1. Ti3P-type Ta3Si, uniaxial [001] strain of -1.6%: GGA-PBEsol mean atomic volume 16.4 Å^3/atom